Simulation summary

| compound | space group | expt. | theory | result |
|---|---|---|---|---|
| Zn$_{2}$PI | I$\bar{4}$2d | - | DFT (r2SCAN) | volumetric mass density 4.66 g/cm^3; decomposition energy ΔE$_{d}$ (compound minus competing phases) -12 meV atom⁻¹; energy of cohesion 2.35 eV per atom |
| CuGeAsS | R3m | - | r2SCAN+rVV10 | volumetric mass density 5.10 g/cm^3; decomposition energy ΔE$_{d}$ (compound minus competing phases) -18 meV atom⁻¹; energy of cohesion 3.84 eV per atom |
| FeCo5Al4 | P4/mmm | - | DFT (r2SCAN) | volumetric mass density 6.69 g/cm^3; decomposition energy ΔE$_{d}$ (compound minus competing phases) 16 meV atom⁻¹; energy of cohesion 4.73 eV per atom; DOS at E$_{F}$ 0.22 per eV per atom |
| Bi4Te3S3 | R3m | - | r2SCAN+rVV10 | volumetric mass density 7.20 g/cm^3; decomposition energy ΔE$_{d}$ (compound minus competing phases) 14 meV atom⁻¹; energy of cohesion 3.05 eV per atom |
| ordered Ga$_{0.5}$Al$_{0.5}$N | P3m1 | - | r2SCAN+rVV10 | volumetric mass density 4.77 g/cm^3; decomposition energy ΔE$_{d}$ (compound minus competing phases) 8 meV atom⁻¹; energy of cohesion 5.28 eV per atom |
| La$_{3}$As$_{2}$Se | Immm | - | DFT (r2SCAN) | volumetric mass density 6.09 g/cm^3; decomposition energy ΔE$_{d}$ (compound minus competing phases) -5 meV atom⁻¹; energy of cohesion 5.38 eV per atom; DOS at E$_{F}$ 0.31 per eV per atom |
| CaCo2O4 | Pnma | - | DFT (r2SCAN) | volumetric mass density 5.66 g/cm^3; decomposition energy ΔE$_{d}$ (compound minus competing phases) 33 meV atom⁻¹; energy of cohesion 5.16 eV per atom |
| LaVN$_{3}$ | P2$_{1}$/c | - | DFT (r2SCAN) | volumetric mass density 5.07 g/cm^3; decomposition energy ΔE$_{d}$ (compound minus competing phases) 108 meV atom⁻¹; energy of cohesion 5.79 eV per atom |
| DyMnFe | Imma | - | DFT (r2SCAN) | volumetric mass density 8.48 g/cm^3; DOS at E$_{F}$ 1.21 per eV per atom |
| TiV$_{15}$O$_{24}$ | P1 | - | r2SCAN+U | volumetric mass density 4.88 g/cm^3; decomposition energy ΔE$_{d}$ (compound minus competing phases) 6 meV atom⁻¹ |
| ordered PbZr$_{0.75}$Ti$_{0.25}$O$_{3}$ | Pm | - | DFT (r2SCAN) | volumetric mass density 7.84 g/cm^3; decomposition energy ΔE$_{d}$ (compound minus competing phases) 29 meV atom⁻¹; energy of cohesion 6.00 eV per atom |
| Ag3PbF6 | Cmmm | - | DFT (r2SCAN) | volumetric mass density 6.26 g/cm^3; decomposition energy ΔE$_{d}$ (compound minus competing phases) 46 meV atom⁻¹; energy of cohesion 3.25 eV per atom |
| Th$_{4}$Bi$_{3}$ | I$\bar{4}$3d | - | r2SCAN+rVV10 | volumetric mass density 11.35 g/cm^3; decomposition energy ΔE$_{d}$ (compound minus competing phases) 67 meV atom⁻¹; energy of cohesion 5.29 eV per atom; DOS at E$_{F}$ 0.89 per eV per atom |
| Cd$_{2}$ZnSe$_{2}$S | Imm2 | - | r2SCAN+rVV10 | volumetric mass density 5.30 g/cm^3; decomposition energy ΔE$_{d}$ (compound minus competing phases) 36 meV atom⁻¹; energy of cohesion 2.91 eV per atom |
| Cu$_{3}$Nb$_{2}$O$_{8}$ | P$\bar{1}$ | - | DFT (r2SCAN) | volumetric mass density 5.59 g/cm^3; decomposition energy ΔE$_{d}$ (compound minus competing phases) 28 meV atom⁻¹; energy of cohesion 5.52 eV per atom |
| Zr$_{2}$ZnN | P6$_{3}$/mmc | - | DFT (PBEsol) | volumetric mass density 6.83 g/cm^3; decomposition energy ΔE$_{d}$ (compound minus competing phases) 108 meV atom⁻¹; DOS at E$_{F}$ 0.43 per eV per atom |
| MgV$_{5}$O$_{10}$ | P1 | - | r2SCAN+U | volumetric mass density 4.17 g/cm^3; decomposition energy ΔE$_{d}$ (compound minus competing phases) 68 meV atom⁻¹ |
| SrPd2Si2 | I4/mmm | - | DFT (r2SCAN) | volumetric mass density 6.37 g/cm^3; decomposition energy ΔE$_{d}$ (compound minus competing phases) -14 meV atom⁻¹; DOS at E$_{F}$ 0.54 per eV per atom |
| MgTi3N | Pm-3m | - | DFT (r2SCAN) | volumetric mass density 4.14 g/cm^3; decomposition energy ΔE$_{d}$ (compound minus competing phases) 97 meV atom⁻¹; energy of cohesion 4.89 eV per atom; DOS at E$_{F}$ 0.59 per eV per atom |
| Mg(SH)I | P6$_{3}$mc | - | DFT (r2SCAN) | volumetric mass density 3.24 g/cm^3; decomposition energy ΔE$_{d}$ (compound minus competing phases) 18 meV atom⁻¹; energy of cohesion 3.00 eV per atom |
| Rb2S3 | Cmc21 | density = 2.68 g/cm³ | r2SCAN+rVV10 | volumetric mass density 3.01 g/cm^3; decomposition energy ΔE$_{d}$ (compound minus competing phases) -43 meV atom⁻¹; energy of cohesion 3.15 eV per atom |
| LaMnSbO$_{6}$ | Pna2$_{1}$ | - | DFT (r2SCAN) | volumetric mass density 6.26 g/cm^3; decomposition energy ΔE$_{d}$ (compound minus competing phases) 65 meV atom⁻¹; energy of cohesion 5.34 eV per atom |
| Hf$_{3}$Sn | I4/mmm | - | DFT (r2SCAN) | volumetric mass density 12.48 g/cm^3; decomposition energy ΔE$_{d}$ (compound minus competing phases) 14 meV atom⁻¹; energy of cohesion 5.86 eV per atom; DOS at E$_{F}$ 0.56 per eV per atom |
| GdPd$_{2}$O$_{4}$ | I4$_{1}$/a | - | DFT (r2SCAN) | volumetric mass density 8.53 g/cm^3; decomposition energy ΔE$_{d}$ (compound minus competing phases) -20 meV atom⁻¹; energy of cohesion 5.12 eV per atom; DOS at E$_{F}$ 0.46 per eV per atom |